With ωB97M-V//ωB97X-D3(BJ), we obtain for the gas-phase dissociative ionization e⁻ + Rh(CNMe) → Rh⁺ + CNMe + 2 e⁻ (CNMe: methyl isocyanide) (remark: not checked against measurements; unsure, as CCSD(T) disagrees; an atom's spin-orbit lowering may be too small) a thermochemical threshold energy at 0 K of 9.22 eV.

Calculations on an ordered monolayer of the carboxylic acid C13H26O2 (R-COOH → RCOO* + ½ H2, R = dodecyl) on Ta(110) (clean surface) (4.35 × 10¹⁴ molecules/cm², 1 per cell) with BEEF-vdW on rev-vdW-DF2 geometries (remark: not checked against measurements) yield a work function of the uncoated surface of 5.01 eV.

Calculations on a Zn atom (bonded to 4 O; 3.55 Å from the defect) at an O vacancy (charge 0; the missing O was bonded to 3 In and 1 Zn; nearest metals Zn at 1.5 Å, In at 2.0 Å, In at 2.4 Å, In at 2.7 Å and In at 3.4 Å) in a-InGaZnO (In:Ga:Zn = 3:1:2) with r²SCAN (remark: such values missed their lab check; a learned potential made the glass; includes a lasting rearrangement of the glass) yield a quadrupole coupling C_Q of ⁶⁷Zn of -30.1 MHz and a field-gradient asymmetry η of 0.80.

With r²SCAN, we obtain for S-for-Co substitution at the Σ5 (310)[001] STGB of fluorite CoSi₂ (replacing cobalt 0.3 Å from the grain-boundary plane, one solute atom for every 0.89 nm²) (remark: not checked against measurements; a lower, rearranged form isn't counted) a segregation energy from a substitutional site in bulk CoSi2 (negative if bound) of 0.22 eV.